4H-SiC (P63mc) with Bi on 1.56% of the C sites (7.6×10²⁰ cm⁻³), periodic array of neutral dopants, site beside 4 Si (hexagonal), at the undoped r2SCAN lattice, site symmetry 3m by r2SCAN (remark: not checked against measurements; another form is close in energy, and other methods may prefer it) => strain along the c axis if the cell were allowed to relax 0.642 %, stress-free strain perpendicular to c 0.629 %, linear lattice strain per unit dopant concentration 8.38 Å3, theoretical strain-induced band-gap shift (dopant lattice strain only) 0.001 eV
4H-SiC (P63mc) with S on 6.25% of the C sites (3.0×10²¹ cm⁻³), periodic array of neutral dopants, site beside 4 Si (hexagonal), at the undoped r2SCAN lattice, site symmetry 3m by r2SCAN (remark: not checked against measurements; the structure may be peculiar to so small a cell; another form is close in energy, and other methods may prefer it) => strain along the c axis if the cell were allowed to relax 1.236 %, stress-free strain perpendicular to c 1.051 %, linear lattice strain per unit dopant concentration 3.68 Å3, theoretical strain-induced band-gap shift (dopant lattice strain only) -0.007 eV